DFT results

tetragonal Al₂GeS (space group I4̄2d), at 4 GPa
functional: GGA-PBEsol
bulk modulus K: 83 GPa

MnZn2 (space group P4/mmm)
functional: GGA-PBEsol
remark: not the ground state
bulk modulus K: 81 GPa

MnCo7 (space group P-6m2)
functional: GGA-PBEsol
remark: doubtful
bulk modulus K: 227 GPa

cubic Tl₂AgRhCl₆ (space group Fm3̄m)
functional: PET-OMAD-S (machine-learned potential)
bulk modulus K: 41 GPa

cubic KBaSb (space group F4̄3m)
functional: PET-MAD-S 1.6+D3(BJ) (machine-learned potential)
bulk modulus K: 21 GPa

tetragonal Sr₅Bi₂OTe (space group P4/mmm), on the lattice of Sr5Bi2OSe
functional: GGA-PBEsol
bulk modulus K: 46 GPa

trigonal Sr₂CN₂H₂ (space group P3̄m1)
functional: r2SCAN meta-GGA
bulk modulus K: 49 GPa

tetragonal CoGaGe (space group P4/nmm)
functional: MACE-MPA-0 (machine-learned potential)
bulk modulus K: 119 GPa

C2H6Cl2SO (space group P21)
functional: rVV10
bulk modulus K: 12 GPa

PdCoNi2B4 (space group Pm)
functional: PET-OMat-S (machine-learned potential)
bulk modulus K: 250 GPa

monoclinic Ag₃TlGa₂Se₆ (space group C2/m)
functional: PET-OMAD-S (machine-learned potential)
bulk modulus K: 68 GPa

Ag3SbTe4 (space group C2/m)
functional: PET-MAD-S 1.6 (machine-learned potential)
bulk modulus K: 42 GPa

tetragonal ZrMnGe (space group I4/mmm)
functional: MACE-MPA-0 (machine-learned potential)
bulk modulus K: 110 GPa

tetragonal Fe₅Pt₄Co (space group P4/mmm)
functional: EAM (force field)
bulk modulus K: 193 GPa

monoclinic Pb₇SnS₆Se₂ (space group P2/m)
functional: MACE-MPA-0 (machine-learned potential)
bulk modulus K: 48 GPa

tetragonal ordered In₀.₂Al₀.₈As₀.₂Sb₀.₈ (space group I4̄), at 1 GPa
functional: PET-OMat-S (machine-learned potential)
bulk modulus K: 54 GPa

orthorhombic CsKS (space group Pnma)
functional: GGA-PBEsol
bulk modulus K: 20 GPa

KIrS2 (space group P-3m1)
functional: r2SCAN meta-GGA
bulk modulus K: 79 GPa

hexagonal Y₃CuAg₂Sn₃ (space group P6̄2m)
functional: PET-MAD-S 1.6 (machine-learned potential)
bulk modulus K: 77 GPa

cubic SrWF₆ (space group Fm3̄m), started as Fm-3m
functional: PET-MAD-S 1.6 (machine-learned potential)
bulk modulus K: 52 GPa

cubic Cs₂NaFeF₆ (space group Fm3̄m)
functional: GGA-PBEsol
bulk modulus K: 40 GPa

α-aluminum
functional: EAM (force field)
bulk modulus K: 81 GPa
expt.: bulk modulus 75 GPa (293 K)

orthorhombic ordered Mg₀.₂₅Cd₀.₂₅Hg₀.₅Se (space group Pmm2)
functional: PET-OMAD-S (machine-learned potential)
bulk modulus K: 49 GPa

TaNi6Sb (space group P4/mmm)
functional: GGA-PBEsol
bulk modulus K: 211 GPa

SrPbTe2 (space group P4/mmm)
functional: SG4
bulk modulus K: 40 GPa

hexagonal LuNiPb (space group P6₃mc)
functional: PET-OMat-S (machine-learned potential)
bulk modulus K: 79 GPa

tetragonal TiIr₃Ga₂ (space group P4/mmm), at 5 GPa
functional: HSE06 hybrid DFT
bulk modulus K: 278 GPa

orthorhombic AgCu₂GaS₄ (space group Pmn2₁)
functional: PET-MAD-S 1.6 (machine-learned potential)
bulk modulus K: 73 GPa

rhombohedral Ge₆SnSSe₆ (space group R3m)
functional: GGA-PBEsol
remark: doubtful: it relaxed to a cell whose proportions differ from the given one's by over 8%
bulk modulus K: 49 GPa

trigonal ordered In₀.₅Ga₀.₅P₀.₂₅Sb₀.₇₅ (space group P3m1), on the lattice of In2Ga2AsSb3
functional: GGA-PBEsol
bulk modulus K: 43 GPa

GaB4AsSb4 (space group R3m)
functional: PET-OMAD-S (machine-learned potential)
bulk modulus K: 93 GPa

triclinic Al₂SbAsS₆Se₂ (space group P1)
functional: PET-MAD-S 1.6 (machine-learned potential)
bulk modulus K: 21 GPa